Simulation summary

Compound, Space group, System, Method, Remark, ²⁹Si a_iso [MHz], Anisotropic HF interaction constant b for ²⁹Si (defined by A∥ = a + 2b) [MHz]
4H-SiC, "P63mc, No. 186", "O-Ti pair (O_C–Ti_Si), 4H polytype, charge -1, spin 1/2, on the hexagonal site of C and the quasi-cubic site of Si, about Cs symmetry, nucleus: Si with 4 C at 1.84 to 1.91 Å, 3.34 Å from the atom with the most spin, mean of 2 alike", DD-PBE0 on HSE06 geometries, the isotropic part lacks core polarization, -16.5, -0.55
β-Si3N4, P63/m, "Hf on Si's site next to a vacancy of N, charge -2, spin 1/2, on the N site with 3 Si at a mean 1.74 Å, about Cs symmetry, nucleus: Si with 3 N at 1.80 to 1.82 Å, 2.62 Å from the atom with the most spin, mean of 2 alike", DD-PBE0 on HSE06 geometries, the isotropic part lacks core polarization, 57.8, -4.61
diamond cubic Si, Fd-3m, "Bi on Si's site, charge 0, spin 1/2, about Td symmetry, nucleus: Si with 4 Si at 2.36 Å, 6.67 Å from the atom with the most spin, mean of 4 alike", DD-PBE0 on HSE06 geometries, the cell is far too small for this state; the isotropic part lacks core polarization, -6.28, -0.09
zinc-blende SiGe, F-43m, "B on Si's site next to interstitial F, an ordered alloy, charge -1, spin 1/2, about C3v symmetry, nucleus: Si with 4 Ge at 2.40 to 2.41 Å, 3.83 Å from the atom with the most spin, mean of 3 alike", HSE06, "this charge is never the stable one; probably depends on the cell's size; rough, as it's sensitive to the k-mesh; the isotropic part lacks core polarization", -9.47, 0.16